DFT results

Task: estimate the DFT-PBEsol result for Ni7PdAl4 [Pm].
Answer: density of states within about 0.4 eV of the Fermi level 0.592 states/eV per atom

Task: estimate the vdW-DF-C09 result for Zr2TaMoGe2 [Pmc2_1].
Answer: density of states within about 0.4 eV of the Fermi level 0.341 states/eV per atom

Task: estimate the r2SCAN-L result for Rb2MnFeC6N6 [Fm-3m] (+0.5% uniaxial deformation along [111]).
Answer: density of states within about 0.4 eV of the Fermi level 0.257 states/eV per atom, spin polarisation near the Fermi level -99.05 % and largest spin moment on one atom 0.936 μB

Q: What does r2SCAN+D3(BJ)-ATM+SOC give for Li3MgRu4Zn4 [Cm]?
A: The density of states within about 0.4 eV of the Fermi level is 0.453 states/eV per atom.